Simulation summary

compound & space group & method & remark & conduction-band effective mass [mₑ] \\
\hline
Li3Zr3PdPt2Ga3 & Imm2 & optB88-vdW & doubtful & 1.60 \\